Calculated properties

HSE predicts that VGe3O8 (space group Immm, no. 71) has a calculated energy band gap of 3.10 eV. TASK predicts that the (110) surface of RaPo (space group Fm-3m) (12.9 Å film) has a calculated energy band gap of 2.76 eV. HSE12s predicts that the (11-20) facet of Nb3TiC2P2 (space group P3m1, no. 156) (6.5 Å film) has a calculated energy band gap of 0.00 eV. r²SCAN predicts that the (110) facet of Cu2V (space group I4/mmm, no. 139) (8.8 Å film) has a calculated energy band gap of 0.00 eV.